First-principles data

| Compound | Space group | Method | Tc using a Morel–Anderson pseudopotential μ* of 0.10 [K] | Tc using a Morel–Anderson pseudopotential μ* of 0.16 [K] |
|---|---|---|---|---|
| Cu₂ZnZr₃ | Fd3̄m | r2SCAN | 8.5 | 5.8 |
| PdIn | Pm-3m | r2SCAN | 0.98 | 0.27 |
| Mg₇RuY₃ | P6₃/mmc | r2SCAN | 0.00 | 0.00 |
| HfNZr₂ | Cmc2₁ | PBEsol + SOC | 0.50 | 0.00 |
| L12 Cu₃Pt | - | r2SCAN | 0.00 | 0.00 |
| Ge₂Zn₂Zr | Cmcm | r2SCAN | 0.88 | 0.15 |
| CaNSr | C2/m | r2SCAN | 0.00 | 0.00 |
| AuBaGe₃ | I4mm | PBEsol + SOC | 0.28 | 0.00 |
| ZrCu5 | F-43m | r2SCAN | 1.5 | 0.38 |
| AlHf₂ | I4/mcm | r2SCAN | 2.1 | 0.80 |
| SnYZn | P6₃/mmc | r2SCAN | 0.00 | 0.00 |
| Al₅Ni₂Zr | I4/mmm | r2SCAN | 0.00 | 0.00 |
| Pd5B2 | C2/c | r2SCAN | 0.10 | 0.00 |
| C₄Ta₃Zr | Pm3̄m | PBEsol + SOC | 7.9 | 3.9 |
| CaCu5-type Pt₅Sr | - | PBEsol + SOC | 0.00 | 0.00 |
| Sb₄Ta₅ | I4/m | r2SCAN | 0.26 | 0.00 |
| AsNiRh | P4/nmm | r2SCAN | 0.00 | 0.00 |
| hexagonal PtSn | - | PBEsol + SOC | 0.25 | 0.00 |
| Sc5SeS4 | R-3m | r2SCAN | 9.9 | 6.1 |
| AsPd₆Sn₂ | P6̄2m | PBEsol + SOC | 0.00 | 0.00 |
| Pd₄S (tetrapalladium sulfide) | P4̄2₁c | r2SCAN | 0.30 | 0.00 |
| AsNiPZr₂ | P6₃/mmc | r2SCAN | 0.00 | 0.00 |
| tetragonal Ge₃Nb₅ | - | r2SCAN | 1.3 | 0.22 |
| Cd₂PdSr | Cmcm | r2SCAN | 0.55 | 0.00 |
| Zr5ZnSb3 | P63/mcm | PBEsol + SOC | 0.00 | 0.00 |